Simulation summary

compound  space group  functional  low-frequency dielectric constant
Cd$_{2}$MgSe$_{3}$  Cmc2$_{1}$  DFT-r2SCAN  8.6
AuSr$_{2}$O$_{2}$Br  R$\bar{3}$m  r²SCAN+D3(BJ)-ATM  7.8